Within DFT (PBEsol), Cd5SSe4 (#160) (+1% biaxial strain parallel to (001)) is found to have a length of lattice vector a of 4.311 angstrom, a cell parameter along the c axis of 51.85 angstrom, a crystallographic density D_x of 5.431 g cm⁻³, a mean nearest-neighbor separation of 2.611 angstrom, a minimum first-shell coordination distance d_min of S of 2.532 angstrom and a longest S bond length in the first coordination shell of 2.586 angstrom.